Simulation summary

- Ca2VO3 (space group P-3m1), temperature: 300, grain: 20, mass of: Ca, mass: 24.3: Boltzmann equation in r2SCAN+U, with Ca's mass set to 24.3 (remark: without scattering by spins) lattice thermal conductivity along the b axis at 300 K (BTE, r2SCAN+U) with the atomic mass of one element modified 32.12 W/m·K, c-axis lattice thermal conductivity at 300 K from the Boltzmann transport equation in r2SCAN+U with the atomic mass of one element modified 20.29 W/m·K, orientation-averaged lattice thermal conductivity κ_lat with boundary scattering in 20 nm grains and a modified mass for one element (r²SCAN+U, BTE, T = 300 K) 10.71 W/m·K
- KCrO2 (space group P63/mmc, #194), temperature: 300, mass of: K, mass: 6.9: Boltzmann equation in r2SCAN+U, with K's mass set to 6.9 (remark: without scattering by spins) lattice thermal conductivity along the b axis at 300 K (BTE, r2SCAN+U) with the atomic mass of one element modified 40.15 W/m·K, c-axis lattice thermal conductivity at 300 K from the Boltzmann transport equation in r2SCAN+U with the atomic mass of one element modified 10.06 W/m·K
- NiGeTeO6 (space group P312), temperature: 300, mass of: Ge, mass: 47.9: Boltzmann equation in r2SCAN+U, with Ge's mass set to 47.9 (remark: without scattering by spins) lattice thermal conductivity along the b axis at 300 K (BTE, r2SCAN+U) with the atomic mass of one element modified 15.10 W/m·K, c-axis lattice thermal conductivity at 300 K from the Boltzmann transport equation in r2SCAN+U with the atomic mass of one element modified 10.41 W/m·K